First-principles data

formula & space group & case & method & remark & result \\
\hline
CSiY$_{3}$ & Pm-3m & lattice fixed to that of Sc$_{3}$SiC & MACE-MPA-0 (machine-learned potential) & without LO-TO splitting & highest zone-center phonon frequency 543 cm-1 \\
Pt$_{2}$SiSnTi$_{2}$ & P-4m2 & - & HSE06 & doubtful: it includes the strain energy of another functional's geometry & energy of mixing from TiPtSn and TiPtSi in the F-43m structure 27.00 meV/atom \\